Simulation summary

DFT-r2SCAN gives Sr2Ni5Zn5 [Pmmm, orthorhombic] a mean Bader basin volume V_Bader of Sr of 17.4 Å³, a mean Bader basin volume V_Bader of Ni of 16.0 Å³ and a mean Bader basin volume V_Bader of Zn of 14.8 Å³.
DFT-r2SCAN gives MgRh3Al2 [P4/mmm] a real part of the relative permittivity at 633 nm of -1.7 and an absorptive part ε_2 of the complex permittivity for 633 nm light of 17.
DFT-r2SCAN gives Hf2Rh5AlB2 [P4/mbm, tetragonal] a Hf 5d PDOS at E_F (states/eV/Hf atom) of 0.62, a Rh 4d PDOS at E_F (states/eV/Rh atom) of 0.38, an Al 3p PDOS at E_F (states/eV/Al atom) of 0.14 and a B 2p PDOS at E_F (states/eV/B atom) of 0.15.
r2SCAN+rVV10 gives anti-Ruddlesden-Popper Sr4Sb2O [I4/mmm] a B/G of 1.47, a longitudinal sound velocity v_L of 4.31 km/s, a shear wave velocity of 2.58 km/s, a mean sound speed of 2.85 km/s, a T_Debye of 273 K and a minimum lattice thermal conductivity κ_min of 0.54 W m⁻¹ K⁻¹.